We ran B2GP-PLYP-D3(BJ)//ωB97X-D3(BJ) on the gas-phase EI fragmentation pathway NHF2 + e⁻ → NF2 + H⁺ + 2e⁻ (remark: not checked against measurements) and found that its E_th (thermochemical, 0 K) is 16.57 eV.
When gaseous GeF (name: fluorogermylidyne radical) is calculated with ωB97M-V//ωB97X-D3(BJ), the proportion of Ge 4p character in the vertically ionised molecular orbital is 90 %, the proportion of F 2p character in the vertically ionised molecular orbital is 6 % and the root-mean-square radius of the orbital emptied on vertical ionisation is 1.7 angstrom.
When an N atom (bonded to H and 2 C, and to Si of the surface) of intact adsorbed HNMe2 on Si(100)-(2×1) with two F atoms per dimer, one at each end (surface coverage 0.85 nm⁻²) is calculated with r2SCAN ΔSCF on r2SCAN+rVV10 geometries (remark: not checked against measurements), the core-level N 1s binding-energy shift (relative to N bonded to H and 2 C in gaseous HNMe2) is 1.54 eV, the initial-state part of the N 1s shift (relative to N bonded to H and 2 C in gaseous HNMe2) is 4.05 eV and the final-state (screening) part of the N 1s shift (relative to N bonded to H and 2 C in gaseous HNMe2) is -2.51 eV.
When substitutional copper on the indium site in bixbyite indium sesquioxide (global-minimum configuration found for each charge state) is calculated with DD-r2SCAN (remark: the supercell may bias an open shell's anisotropy; not checked against measurements), the lowest principal value of the elastic dipole tensor for q = -1, E_F = E_VBM (positive = expansive) is -6.9 eV, the middle of the three eigenvalues of the elastic dipole P, charge state q = -1, Fermi level pinned at the VBM, P > 0 for expansion is -2.8 eV and the largest principal value of the elastic dipole tensor in charge state -1 with the Fermi level at the VBM (positive for lattice expansion) is -0.7 eV.